DFT results

Within r2SCAN, ZrTa₂Zn (P4mm, #99) is found to have a volume per atom of 18.2 Å3/atom. Co₃Ga₂ (R3̄m, #166) was studied in r²SCAN+rVV10 (remark: the magnetic order is undecided), where its net magnetic moment μ equals 0.68 μ_B/atom. A (001) slab of Zr₅Os₃C (P4/mmm, #123) was studied in r2SCAN, where its surface energy per unit area equals 2.07 J m⁻². Within PBEsol+DMFT at 600 K with a fixed double counting, Ni2MnSe3 (Pmmn) (double counting: fixed, kelvin: 600) is found to have a smaller of the magnetic-ion shares of the valence and conduction band edge states in DMFT, taken as 0 when no gap exists or a wide band sets it of 0.00 %. NiFe5In6O18 (P-62m) was studied in r²SCAN+U+rVV10, where its energy gain of the lowest magnetic state found (collinear or noncollinear) over the trial's own order equals 7.3 meV per magnetic atom, its energy gain of noncollinear order at fixed geometry equals 5.9 meV per magnetic atom, its E(lowest collinear) − E(noncollinear) equals 7.3 meV per magnetic atom, its energy lowering from the most stable planar or collinear to a non-coplanar spin structure equals 0.0 meV per magnetic atom and its energy of the FM state above the lowest magnetic order (collinear or noncollinear) equals 178 meV per magnetic atom. Within r2SCAN, Ni₃TlPbS₂ (R3̄m, #166) is found to have a modulus of rigidity of 28 GPa and a tensile modulus of 74 GPa. Within r²SCAN+U, Na₆Li₂Co₅MnW₆O₂₈ (Cm, #8) (remark: the magnetic order is undecided) is found to have a largest site-resolved magnetic moment of 4.33 μ_B, a net magnetization of 0.04 T and an energy advantage of parallel spin alignment over the best alternative arrangement of -33 meV per magnetic atom. FeVO₃ (Pna2₁, #33) was studied in r2SCAN, where its computed bandgap energy equals 0.29 eV. BaAgAs (P6₃/mmc, #194) was studied in r2SCAN, where its Debye velocity vD equals 2.49 km/s, its max. P-wave velocity VP over all directions equals 4.20 km/s, its minimum acoustic velocity v_min over all propagation directions equals 2.12 km/s, its acoustic impedance Z (polycrystal) equals 24.4 MRayl and its Cahill minimum thermal conductivity κ_min at 300 K equals 0.49 W m-1 K-1. Ba₂BiAlO₆ (Fm3̄m, #225) was studied in r2SCAN, where its K0 equals 146 GPa. Within r2SCAN, BaAl₂O₃(TeO₃) (P2₁2₁2₁, #19) is found to have a mass density of 4.26 g cm⁻³, a formation energy with respect to competing phases of 39 meV per atom and a cohesive energy per atom of 5.52 eV atom⁻¹. Ni₃Pt₄ (Immm, #71) (double counting: fixed, bands: r2scan, kelvin: 600) was studied in r²SCAN+DMFT at 600 K with a fixed double counting, paramagnetic, where its charge gap of the paramagnetic DMFT solution equals 0.0 eV, its maximum persistent local magnetic moment along one axis in the paramagnetic state (DMFT) equals 0.34 μ_B and its largest instantaneous local magnetic moment along one axis from DMFT equals 1.05 μ_B. CrGaGe (P4/nmm, #129) was studied in r2SCAN, where its mass density equals 6.73 g cm⁻³, its cohesive energy per atom equals 3.44 eV atom⁻¹ and its DOS at the Fermi level equals 0.323 per eV per atom. Within r2SCAN, InRhVO₆ (P2₁, #4) (remark: the magnetic order is undecided) is found to have a net magnetic moment μ of 0.11 μ_B/atom. Within r2SCAN, CuZr₂MoN₄ (Cm, #8) (no spin) is found to have a volume per atom of 12.4 Å3/atom. Within r2SCAN, CdAuS₂ (Cmmm, #65) is found to have a mass density of 7.70 g cm⁻³, a cohesive energy per atom of 2.98 eV atom⁻¹ and a DOS at the Fermi level of 0.059 per eV per atom. Ca₂Cu₂Te₃ (R3̄m, #166) was studied in HSE06, where its formation enthalpy equals -1.12 eV atom⁻¹. CuInBr4 (P-3) was studied in r²SCAN+rVV10, where its mass density equals 4.97 g cm⁻³ and its cohesive energy per atom equals 2.89 eV atom⁻¹. Within r²SCAN+rVV10, AlCrO4F (R3m) is found to have a formation enthalpy of -2.43 eV atom⁻¹. Within r2SCAN, La₂Sc₃Ni₅ (Pmm2, #25) is found to have a net magnetic moment μ of 0.00 μ_B/atom. Within HSE06, Ba₂NbMoO₆ (P6₃/mmc, #194) is found to have a net magnetic moment μ of 0.00 μ_B/atom. Ga3Bi5 (P3m1) was studied in r²SCAN+rVV10, where its formation enthalpy equals 0.01 eV atom⁻¹. Within r2SCAN, AuScO (P1̄, #2) is found to have a net magnetic moment μ of 0.00 μ_B/atom. Ti₂RuO (P4/mmm, #123) was studied in r2SCAN, where its formation enthalpy equals -1.39 eV atom⁻¹.